formula & symmetry & system & method & work function Φ [eV] \\
\hline
hexagonal Mg2CoGa & P63/mmc & (0001) facet & r2SCAN+rVV10 & 3.2 \\
Sc2SiSe & Cmcm & (010) surface & r²SCAN & 3.5 \\
triclinic Ti5N4 & P-1 & (-221) facet & r²SCAN & 3.0 \\
PrPdGa2 & Cmcm & (131) surface & r²SCAN & 3.6 \\
cubic ordered Sc3In0.5Ga0.5 & Fm-3m & (110) facet & r²SCAN & 2.7 \\
TiMoAl2 & I4/mmm & (101) surface & r²SCAN & 3.9 \\
Ni2GeSi & P21/m & (001) surface, no spin & r²SCAN & 4.5 \\
tetragonal Y5Rh4Ge10 & P4/mbm & (310) facet & r²SCAN & 4.5 \\